Calculated properties

With HSE06 on r2SCAN geometries, we obtain for an O atom (bonded to 2 In and 1 Zn at 1.95 to 2.21 Å) in low-density a-InGaZnO4 (ρ = 5.53 g/cm³) (defect-free, quenched sample 7) (remark: such values missed their lab check; a learned potential made the glass) a ¹⁷O QCC (C_Q) of 4.72 MHz.

With LAK on r2SCAN geometries, we obtain for an O atom (bonded to 1 In, 1 Ga and 1 Zn; 2.48 Å from the defect) at an O vacancy holding one H (charge -1; as H on metal; the missing O was bonded to 3 Ga; nearest metals Ga at 1.5 Å, Ga at 1.6 Å, Ga at 2.1 Å, Ga at 2.7 Å and Ga at 3.4 Å) in a-InGaZnO (In:Ga:Zn = 1:4:1) (remark: such values missed their lab check; a learned potential made the glass; metals trap two of the electrons, and in HSE06 such forms are almost never as stable as charge +1) a ¹⁷O QCC (C_Q) of 4.53 MHz.

With HSE06 on r2SCAN geometries, we obtain for an O atom (bonded to 4 In; 3.14 Å from the defect) at an O vacancy holding one H (charge +1; as H on metal; the missing O was bonded to 3 In and 1 Zn; nearest metals Zn at 2.1 Å, In at 2.1 Å, In at 2.6 Å, In at 3.1 Å and In at 3.2 Å) in amorphous indium zinc oxide with an atomic In:Zn ratio of 1:2 (remark: such values missed their lab check; a learned potential made the glass) a ¹⁷O QCC (C_Q) of 4.68 MHz.

With HSE06 on r2SCAN geometries, we obtain for an O atom (bonded to 3 In and 1 Zn; 3.23 Å from the defect) at an O vacancy holding one H (charge -1; as H on metal; the missing O was bonded to 2 In and 2 Zn; nearest metals Zn at 1.9 Å, In at 2.1 Å, In at 2.1 Å, Zn at 2.5 Å and In at 3.2 Å) in a-InGaZnO (In:Ga:Zn = 5:1:6) (remark: such values missed their lab check; a learned potential made the glass; it may ionize in a larger cell; metals trap two of the electrons, and in HSE06 such forms are almost never as stable as charge +1) a ¹⁷O QCC (C_Q) of -2.56 MHz.

Calculations on an O atom (bonded to 3 In; 3.28 Å from the defect) at an O vacancy (charge +2; the missing O was bonded to 4 In; nearest metals In at 2.2 Å, In at 2.3 Å, In at 2.3 Å, In at 2.7 Å and In at 3.6 Å) in amorphous In2O3 with r²SCAN (remark: such values missed their lab check; a learned potential made the glass; includes a lasting rearrangement of the glass) yield a ¹⁷O QCC (C_Q) of 4.98 MHz and a quadrupolar asymmetry parameter η_Q of 0.66.

Calculations on an O atom (bonded to 3 In and 1 Zn; 3.16 Å from the defect) at an O vacancy (charge +2; the missing O was bonded to 2 In and 1 Zn; nearest metals In at 2.6 Å, In at 2.6 Å, Zn at 2.9 Å, Ga at 3.1 Å and In at 3.5 Å) in amorphous In-Ga-Zn oxide (In:Ga:Zn = 3:1:1) with r²SCAN (remark: such values missed their lab check; a learned potential made the glass; includes a lasting rearrangement of the glass) yield a ¹⁷O QCC (C_Q) of 1.40 MHz and a quadrupolar asymmetry parameter η_Q of 0.43.

With r²SCAN, we obtain for an O atom (bonded to 2 In and 2 Zn; 3.62 Å from the defect) at an O vacancy holding one H (charge +1; as H on metal; the missing O was bonded to 2 In, 1 Ga and 1 Zn; nearest metals In at 2.0 Å, In at 2.2 Å, Ga at 2.3 Å, Zn at 2.9 Å and Ga at 3.3 Å) in amorphous In-Ga-Zn oxide (In:Ga:Zn = 3:1:2) (remark: such values missed their lab check; a learned potential made the glass) a ¹⁷O QCC (C_Q) of 2.56 MHz and a quadrupolar asymmetry parameter η_Q of 0.49.

With HSE06 on r2SCAN geometries, we obtain for an O atom (bonded to 2 Ga and 1 Zn; 3.51 Å from the defect) at an O vacancy holding two H (charge +2; as one H on metal and a hydroxyl; the missing O was bonded to 2 Ga and 1 Zn; nearest metals Ga at 1.7 Å, Ga at 2.1 Å, Zn at 2.2 Å, Zn at 3.3 Å and Zn at 3.5 Å) in amorphous gallium zinc oxide with an atomic Ga:Zn ratio of 1:1 (remark: such values missed their lab check; a learned potential made the glass) a ¹⁷O QCC (C_Q) of 5.30 MHz.

With HSE06 on r2SCAN geometries, we obtain for an O atom (bonded to 3 In and 1 Zn; 2.54 Å from the defect) at an O vacancy (charge 0; the missing O was bonded to 4 In; nearest metals In at 1.6 Å, In at 2.0 Å, In at 2.2 Å, In at 2.6 Å and Ga at 3.7 Å) in a-InGaZnO (In:Ga:Zn = 4:1:1) (remark: such values missed their lab check; a learned potential made the glass; it may ionize in a larger cell) a ¹⁷O QCC (C_Q) of -2.04 MHz.

Calculations on an O atom (bonded to 1 In and 3 Zn; 3.73 Å from the defect) at an O vacancy holding two H (charge +2; as one H on metal and a hydroxyl; the missing O was bonded to 2 Ga and 1 Zn; nearest metals Ga at 1.7 Å, Zn at 1.9 Å, Ga at 2.5 Å, Ga at 3.1 Å and In at 3.5 Å) in a-InGaZnO (In:Ga:Zn = 1:3:2) with r²SCAN (remark: such values missed their lab check; a learned potential made the glass) yield a ¹⁷O QCC (C_Q) of 2.42 MHz and a quadrupolar asymmetry parameter η_Q of 0.36.

Calculations on an O atom (bonded to 2 In and 1 Ga; 3.87 Å from the defect) at an O vacancy holding one H (charge -1; as H on metal; the missing O was bonded to 2 In and 2 Ga; nearest metals Ga at 1.9 Å, Ga at 2.4 Å, In at 2.5 Å, In at 2.6 Å and In at 2.7 Å) in amorphous indium gallium oxide with an atomic In:Ga ratio of 1:2 with HSE06 on r2SCAN geometries (remark: such values missed their lab check; a learned potential made the glass; metals trap two of the electrons, and in HSE06 such forms are almost never as stable as charge +1) yield a ¹⁷O QCC (C_Q) of 6.09 MHz.

Calculations on an O atom (bonded to 4 In; to 3 In without the defect; 3.51 Å from the defect) at interstitial H (charge +1; as a hydroxyl; nearest metals In at 2.7 Å, In at 2.8 Å, In at 2.8 Å, In at 3.0 Å and In at 3.0 Å) in amorphous In-Ga oxide (In:Ga = 3:1) with HSE06 on r2SCAN geometries (remark: such values missed their lab check; a learned potential made the glass; includes a lasting rearrangement of the glass) yield a ¹⁷O QCC (C_Q) of 1.79 MHz.

Calculations on an O atom (bonded to 1 In and 3 Zn; 3.49 Å from the defect) at interstitial H (charge +1; as a hydroxyl; nearest metals Ga at 2.3 Å, Zn at 2.4 Å, Ga at 2.8 Å, In at 3.1 Å and Zn at 3.2 Å) in amorphous In-Ga-Zn oxide (In:Ga:Zn = 4:2:3) with HSE06 on r2SCAN geometries (remark: such values missed their lab check; a learned potential made the glass) yield a ¹⁷O QCC (C_Q) of 2.77 MHz.

Calculations on an O atom (bonded to 3 In; 3.55 Å from the defect) at an O vacancy holding one H (charge -1; as H on metal; the missing O was bonded to 3 In and 1 Ga; nearest metals In at 1.7 Å, Ga at 2.2 Å, In at 2.2 Å, Ga at 2.5 Å and Ga at 3.5 Å) in amorphous indium gallium oxide with an atomic In:Ga ratio of 2:1 with HSE06 on r2SCAN geometries (remark: such values missed their lab check; a learned potential made the glass; metals trap two of the electrons, and in HSE06 such forms are almost never as stable as charge +1; the sign means little, as η is near 1) yield a ¹⁷O QCC (C_Q) of 3.49 MHz.

Calculations on an O atom (bonded to 1 In and 2 Ga at 1.85 to 2.10 Å) in amorphous indium gallium oxide with an atomic In:Ga ratio of 1:5 (defect-free, quenched sample 2) with r2SCAN with semicore states (remark: such values missed their lab check; a learned potential made the glass) yield a ¹⁷O QCC (C_Q) of 4.75 MHz.

Calculations on an O atom (bonded to 2 In and 1 Ga at 1.83 to 2.15 Å) in amorphous indium gallium oxide with an atomic In:Ga ratio of 1:1 (defect-free, quenched sample 4) with LAK on r2SCAN geometries (remark: such values missed their lab check; a learned potential made the glass) yield a ¹⁷O QCC (C_Q) of 4.31 MHz.